{"compound": "clean m-HfO2(-111)", "system": "etch step HF(g) → F (on 1 Hf) + H (on 1 O) (HF splitting its H-F bond, starting over Hf and O), 1.31 nm² cell", "method": "r2SCAN+rVV10", "zero-point correction to the adsorption energy before reaction [eV]": 0.08, "zero-point correction to the reaction energy (from the separated reactants to the product) [eV]": 0.11}
{"compound": "hydrogen-covered (111) surface of silicon", "system": "reaction SiH3(g) + H* → SiH4(g) (abstraction by a radical) at a surface Si atom, 1.15 nm² cell", "method": "r2SCAN+rVV10", "zero-point correction to the adsorption energy before reaction [eV]": 0.02, "zero-point correction to the reaction energy (from the separated reactants to the separated products) [eV]": 0.06}
{"compound": "hydroxylated (101) surface of α-cristobalite SiO2, 4.9 OH nm⁻², all single silanols", "system": "reaction O-AlCl2* + NH3 → O-AlCl(NH2)* + HCl (co-reactant's ligand exchange; following O-H* + AlCl3 → O-AlCl2* + HCl; the grafted Al is bonded to one O and one OH of the surface), 1.63 nm² cell", "method": "r2SCAN+rVV10", "zero-point correction to the adsorption energy before reaction [eV]": 0.13, "zero-point correction to the reaction energy (from the separated reactants to the separated products) [eV]": -0.09}
{"compound": "stepped 4H-SiC(000-1) surface with bilayer steps, H-terminated except at the reaction site", "system": "reaction GeH4(g) → GeH3* + H* (dissociative adsorption; GeH3 goes to the C atom and H to the Si atom) at an atom of a step's edge and the lower terrace's nearest (bare Si and bare C), 2.62 nm² cell", "method": "r2SCAN+rVV10", "zero-point correction to the adsorption energy before reaction [eV]": 0.02, "zero-point correction to the reaction energy (from the separated reactants to the product) [eV]": 0.14}